DFT results

formula  space group  case  theory  remark  formation energy [eV]
BaCu2In  R-3m  neutral interstitial oxygen, 32-atom cell, chemical potentials of the pure elements  GGA-PBEsol  -  -3.67
InGaSeTe  P3m1  neutral indium-on-gallium antisite defect (site 3 of 3), 36-atom cell, chemical potentials of the pure elements  HSE06+D3(BJ)  doubtful: it includes the strain energy of another functional's geometry  -0.23
LaScPd6  P4/mmm  neutral vacant scandium site, 32-atom cell, chemical potentials of the pure elements  HSE  doubtful: it includes the strain energy of another functional's geometry  5.39
NaSrLaBr6  P3  neutral La interstitial, 27-atom cell, from the pure elements  PBEsol+D3  doubtful: it includes the strain energy of another functional's geometry  1.47